First-principles data

the mean of r2SCAN and BEEF-vdW run on O_ads on Au(111) (O2 dose 30 L, dosing temperature 400 K) (remark: a saddle wasn't confirmed) finished: differential adsorption energy ΔE_diff of the last O adatoms = -0.059 eV, mean Ead of atomic oxygen = -0.114 eV
r2SCAN (VASP) run on O adsorbed on monolayer Pt on Ru(0001) after exposure to 1000 L of O2 at 250 K finished: differential adsorption energy ΔE_diff of the last O adatoms = -0.43 eV, mean Ead of atomic oxygen = -0.371 eV
the mean of r2SCAN and BEEF-vdW run on oxygen on a monolayer of Pt on Ir(111), after 30 L of O2 at 400 K finished: differential adsorption energy ΔE_diff of the last O adatoms = -0.636 eV, mean Ead of atomic oxygen = -0.567 eV
BEEF-vdW (VASP) run on O_ads on Ti(0001) (O2 dose 1.5 L, dosing temperature 350 K) finished: differential adsorption energy ΔE_diff of the last O adatoms = -5.60 eV, mean Ead of atomic oxygen = -5.74 eV
the mean of r2SCAN and BEEF-vdW run on O_ads on Ag(111) (O2 dose 1000 L, dosing temperature 250 K) (remark: a saddle wasn't confirmed) finished: differential adsorption energy ΔE_diff of the last O adatoms = -0.35 eV, mean Ead of atomic oxygen = -0.422 eV
PET-MAD (a learned potential) run on O adsorbed on monolayer Rh on Ir(111) after exposure to 10 L of O2 at 450 K finished: differential adsorption energy ΔE_diff of the last O adatoms = -2.04 eV, mean Ead of atomic oxygen = -2.52 eV
PET-MAD (a learned potential) run on O_ads on W(110) (O2 dose 3 L, dosing temperature 350 K) finished: differential adsorption energy ΔE_diff of the last O adatoms = -4.42 eV, mean Ead of atomic oxygen = -4.85 eV
PET-MAD (a learned potential) run on O_ads on Ir(111) (O2 dose 30 L, dosing temperature 400 K) finished: differential adsorption energy ΔE_diff of the last O adatoms = -2.13 eV, mean Ead of atomic oxygen = -2.44 eV
the mean of r2SCAN and BEEF-vdW run on oxygen on Ru(0001), after 15 L of O2 at 400 K finished: differential adsorption energy ΔE_diff of the last O adatoms = -1.92 eV, mean Ead of atomic oxygen = -2.47 eV
the mean of r2SCAN and BEEF-vdW run on O_ads on Al(111) (O2 dose 300 L, dosing temperature 600 K) (remark: a bulk oxide is more stable) finished: differential adsorption energy ΔE_diff of the last O adatoms = -4.86 eV, mean Ead of atomic oxygen = -4.87 eV
PET-MAD (a learned potential) run on oxygen on Nb(110), after 3 L of O2 at 700 K finished: differential adsorption energy ΔE_diff of the last O adatoms = -5.87 eV, mean Ead of atomic oxygen = -5.75 eV
the mean of r2SCAN and BEEF-vdW run on O_ads on Re(0001) (O2 dose 1000 L, dosing temperature 450 K) (remark: a saddle wasn't confirmed) finished: differential adsorption energy ΔE_diff of the last O adatoms = -3.14 eV, mean Ead of atomic oxygen = -3.35 eV
BEEF-vdW (VASP) run on O_ads on Mo(110) (O2 dose 20 L, dosing temperature 450 K) finished: differential adsorption energy ΔE_diff of the last O adatoms = -3.06 eV, mean Ead of atomic oxygen = -3.74 eV
PET-MAD (a learned potential) run on O_ads on Co(0001) (O2 dose 30 L, dosing temperature 400 K) finished: differential adsorption energy ΔE_diff of the last O adatoms = -2.58 eV, mean Ead of atomic oxygen = -3.50 eV
the mean of r2SCAN and BEEF-vdW run on oxygen on a monolayer of Rh on Pt(111), after 3 L of O2 at 350 K finished: differential adsorption energy ΔE_diff of the last O adatoms = -1.99 eV, mean Ead of atomic oxygen = -2.44 eV
the mean of r2SCAN and BEEF-vdW run on oxygen on V(110), after 300 L of O2 at 250 K (remark: a bulk oxide is more stable) finished: differential adsorption energy ΔE_diff of the last O adatoms = -2.47 eV, mean Ead of atomic oxygen = -4.30 eV
PET-MAD (a learned potential) run on O_ads on Rh(111) (O2 dose 3 L, dosing temperature 300 K) finished: differential adsorption energy ΔE_diff of the last O adatoms = -2.03 eV, mean Ead of atomic oxygen = -2.63 eV
BEEF-vdW (VASP) run on O adsorbed on monolayer Pd on Au(111) after exposure to 30 L of O2 at 400 K finished: differential adsorption energy ΔE_diff of the last O adatoms = -1.19 eV, mean Ead of atomic oxygen = -1.16 eV
BEEF-vdW (VASP) run on O_ads on Zr(0001) (O2 dose 30 L, dosing temperature 400 K) finished: differential adsorption energy ΔE_diff of the last O adatoms = -4.60 eV, mean Ead of atomic oxygen = -5.39 eV
the mean of r2SCAN and BEEF-vdW run on oxygen adlayer formed by 10 langmuirs of O2 at 450 K on Pt(111) strained by +2% finished: differential adsorption energy ΔE_diff of the last O adatoms = -1.24 eV, mean Ead of atomic oxygen = -1.24 eV